Calculated properties

HSE06 gives FePd<sub>2</sub>Au(110) [P4/mmm] (t<sub>film</sub> = 3.9 Å) a WF of 4.95 eV. HSE06 gives a neutral Te interstitial in Cd4ZnSe4Te [Cm] (30-atom cell) a calculated maximum gap around the Fermi energy of 1.322 eV and a calculated ε(lowest unoccupied) − ε(highest occupied) of 1.322 eV. r2SCAN gives PtCu<sub>3</sub> [R-3m] a DOS within ~0.4 eV of E<sub>F</sub> of 0.343 states/eV per atom. HSE06 gives a (100) slab of AgBS<sub>2</sub> (around 13 Å in thickness, indices relative to the ordered structure's axes, outermost S exchanged for Te) a calculated smallest valence-to-conduction band gap at the same k-point of 1.958 eV. HSE06 predicts that the point defect As<sub>Te</sub> (site 2 of 6) in a sheet of Bi<sub>5</sub>SbS<sub>3</sub>Te<sub>6</sub> (site fraction 1/12) has a calculated maximum gap around the Fermi energy of 1.026 eV and a calculated ε(lowest unoccupied) − ε(highest occupied) of 0.000 eV. PET-OMat-S (machine-learned potential) predicts that CsRbInBiI<sub>6</sub> [F-43m] has a V/N of 51.9 Å3/atom. HSE06 predicts that Pt substituting for Co in ThCoSb [F-43m] (1 in 8) (remark: doubtful: it includes the strain energy of another functional's geometry) has a substitution energy of -1.41 eV. MACE-MPA-0 (machine-learned potential) predicts that Ba<sub>2</sub>La<sub>4</sub>Sb<sub>3</sub>O<sub>2</sub> [I4/mmm] has a modulus of rigidity (Hill average) of 22.92 GPa, a VRH-averaged elastic modulus E of 58.38 GPa, an elastic constant C<sub>11</sub> of 74.58 GPa, an elastic constant C<sub>12</sub> of 39.99 GPa, an elastic constant C<sub>13</sub> of 21.28 GPa and an elastic constant C<sub>33</sub> of 74.44 GPa. EV93 predicts that Cu<sub>5</sub>AlZnGa [Fmm2] has a DOS within ~0.4 eV of E<sub>F</sub> of 0.225 states/eV per atom. v2-sregTM gives CuGaSn<sub>3</sub>O<sub>8</sub> [Cm] a DOS within ~0.4 eV of E<sub>F</sub> of 0.383 states/eV per atom. r2SCAN predicts that KLi6BiO6 [R-3m] has a calculated maximum gap around the Fermi energy of 2.978 eV and a calculated ε(lowest unoccupied) − ε(highest occupied) of 2.282 eV. PBEsol gives CsPo [P6<sub>3</sub>/mmc] a V/N of 52.7 Å3/atom.